First-principles data

Formula; Symmetry; Case; Theory; Remark; Result
aqueous SiH2(SiH3)-H + HF2⁻ reaction (Si-H cleavage, Si cluster model); -; microsolvated by 3 extra waters, 1 mol/L etchant, associative route; ωB97M-V/SMD//B3LYP-D4; "this method missed its lab check; the change with temperature is unreliable"; "Gibbs free energy of activation ΔG‡ at 80 °C for the greatest climb from the reactants or any previously reached minimum 81.1 kJ/mol; decadic logarithm of the Eyring–Polanyi rate per bond in s⁻¹ at 80 °C with etchant at 1 mol dm⁻³ 0.9"
MoO(OH)Br2* dissociation to MoOBr2* + OH* on β-Mo2N(001) (Mo/N termination); -; -; optB88-vdW//rev-vdW-DF2; the same calculation in rev-vdW-DF2 missed its lab check; activation barrier relative to the adsorbed reactant 0.98 eV
silicon dangling-bond defect with one germanium, one oxygen and one silicon neighbor close to the interface of SiO2 on Si0.5Ge0.5(001) strained to the silicon lattice constant; -; depth in Si0.5Ge0.5 = 0.7 Å, relative to interface 2; HISS; "one site in one model; one charge is only metastable; the same calculation in HSE06 failed its lab check on Si and SiC"; thermodynamic charge-state transition energy (0/-1) from the valence band top of Si0.5Ge0.5 1.21 eV
a-InGaZnO (In:Ga:Zn = 1:1:4); -; "O atom (of a hydroxyl; neighbours Zn at 2.05 Å (which has 4 O), Zn at 2.05 Å (4 O), Zn at 2.15 Å (4 O); H at 0.987 Å; 0.99 Å from the defect) at interstitial H (charge +1; as a hydroxyl; nearest metals Zn at 2.5 Å, Zn at 2.5 Å, Zn at 2.6 Å, Zn at 2.7 Å and Ga at 3.2 Å)"; DFT (r2SCAN); "not checked against measurements; a learned potential made the glass; without the cell's charged background, about 0.2 eV higher per unit of positive charge; with the core hole its sign may differ"; "initial-state oxygen 1s core-electron binding energy minus its mean value in the film without defects 1.13 eV; ΔE_B(O 1s, initial state) with respect to the same site in the defect-free cell 1.49 eV"
B2H6 on AlN(0001), top Al atoms three-quarters NH2-terminated and one-quarter NH3-terminated; -; associative (non-dissociative) adsorption at 1.00 nm⁻²; r2SCAN+rVV10; "not checked against measurements; the slab has an unscreened polarization field"; adsorption energy, defined as E(adsorbate/surface) − E(surface) − E(free adsorbate) -0.27 eV
monoclinic hafnium dioxide; P2_1/c, monoclinic; Au-on-Hf substitution, charge +1, atom: Au with 6 O at 1.97 to 2.11 Å, part of the defect; r2SCAN ΔSCF; "such values missed their lab check, which had only other elements; the frozen core may make Au's shifts too large"; Au 4f initial-state CLS vs. Au_Hf (q = -3) 6.14 eV
a-SiCN:H with 21 at.% H (modeled as Si46N32C26H28); -; one Ne atom, site: bottleneck of one cell, ring atoms: 6 Si, 3 C, 3 N, center to nearest atom of undisturbed glass: 0.69 Å, closest contact: Ne–H 2.15 Å; rev-vdW-DF2 on r2SCAN+rVV10 geometries; "not checked against measurements; the glass is a bond-switching model; bonds of the glass change"; permeation barrier (highest point on the lowest-barrier path through the glass, relative to the free gas) 2.04 eV
low-density a-InGaZnO4 (ρ = 5.53 g/cm³); -; "O atom (bonded to 1 In and 2 Ga; 2.92 Å from the defect) at an O vacancy holding one H (charge +1; as H on metal; the missing O was bonded to 3 In and 1 Ga; nearest metals Ga at 1.9 Å, In at 2.5 Å, In at 2.5 Å, In at 2.6 Å and Ga at 3.3 Å)"; DFT (r2SCAN); "not checked against measurements; a learned potential made the glass; without the cell's charged background, about 0.2 eV higher per unit of positive charge; with the core hole its sign may differ"; "initial-state oxygen 1s core-electron binding energy minus its mean value in the film without defects -0.24 eV; ΔE_B(O 1s, initial state) with respect to the same site in the defect-free cell -0.03 eV"